Simulation summary

1. Zr₂CrAu [Fm3̄m]: HSE06 (remark: doubtful: a missing or small moment may come from starting with too little spin, or none) bulk modulus B 147 GPa
2. Zr3Ti3Si2P [P-62m]: PET-OMat-S (machine-learned potential) bulk modulus B 138 GPa
3. TaTiWMo [F4̄3m]: r2SCAN bulk modulus B 218 GPa
4. Zn₄SSe₂Te [P4̄m2]: PET-MAD-S 1.6 (machine-learned potential) bulk modulus B 60 GPa